First-principles data

r2SCAN run on A15 V3Ir [Pm-3n], (111) surface, ending in half a plane of Ir over 3 V finished: outward displacement of the outermost Ir atoms relative to the slab centre = -0.23 angstrom
r2SCAN with HSE06 band edges run on Ag2Cd3P10 [R3m], As substitutional on P (As_P), 9b lattice site, (x, y, z) = (0.18, 0.82, 0.24), growth limit where this defect forms most easily finished: formation energy with the Fermi level at midgap = 0.09 eV
HSE06 run on YNpBr6 [C2] finished: calculated E_g (1L) = 3.55 eV
r2SCAN with HSE06 band edges run on Y6TeO12 [R-3], Mg on Y's site, in the growth that favours it most finished: formation energy at the VBM for charge state +1 = 0.89 eV, formation energy at the VBM for charge state 0 = 1.87 eV, formation energy at the VBM for charge state -1 = 3.27 eV
HSE06 run on GaN, complex formed by a P substitutional on N and a Ca substitutional on Ga (P_N–Ca_Ga) (remark: Ca_Ga–P_N(+5) can rearrange into a lower defect; Ca_Ga–P_N(+5) may not be converged; Ca_Ga–P_N can rearrange into a lower defect; shallow levels aren't counted) finished: most positive stable net charge = 5 e
r2SCAN run on SrAg2InGe [Imm2], (103) face, terminated by 2 Ag, with Sr beneath finished: electron work function = 3.66 eV
r2SCAN run on La2Y2Sn2O [I4/mmm], (001) face, La-terminated, with Sn beneath finished: direction-averaged surface stress (tensile positive) = 0.6 N/m
r2SCAN with HSE06 band edges run on ordered Mg0.25Zn0.75Se [P-43m], F substitutional on Se (F_Se), under the most favorable growth conditions for the defect finished: formation energy with the Fermi level at midgap = 1.57 eV